Mg₂NbIr (space group No. 216), neutral vacancy on the Ir sublattice (VIr), 64-atom cell, from the pure elements
functional: LDA
remark: doubtful: it includes the strain energy of another functional's geometry
formation energy: 5.40 eV

ordered Zr₀.₂₅Ti₀.₇₅N (space group No. 47)
functional: r2SCAN
density of states within about 0.4 eV of the Fermi level: 0.405 states/eV per atom

Cs₃As₂Cl₉ (space group No. 164), neutral vacancy on the Cs sublattice (VCs) (site 2 of 2), 28-atom cell, from the pure elements
functional: PET-OMat-S (machine-learned potential)
formation energy: 4.06 eV

La₅ZnPb₃ (space group No. 193)
functional: SevenNet-0 (machine-learned potential)
bulk modulus: 43 GPa

Fe4CoPt3 (space group I4/mmm)
functional: r2SCAN
lattice constant a: 3.878 Å
lattice constant c: 14.23 Å
density: 13.46 g/cm³
mean distance to the nearest neighbour: 2.608 Å
shortest distance between two atoms: 2.586 Å

FeRh2Sn (space group I4/mmm), (100) surface, 8.2 Å film
functional: PBEsol
density of states within about 0.2 eV of the Fermi level: 0.896 states/eV per atom
largest spin moment on one atom: 3.213 μB

Sb₂OSSe (space group No. 12), two-dimensional (2D) nanosheet, 1 layer
functional: r2SCAN+D3(BJ)-ATM
cleavage energy: 0.36 J/m2

InAlO3 (space group R3), Zn substituting for Al (site 2 of 2), 1 in 8
functional: HSE06
calculated widest gap near the Fermi level: 3.254 eV
calculated gap between filled and empty levels: 0.417 eV
net spin moment of the cell: 1 μB
largest spin moment on one atom: 0.158 μB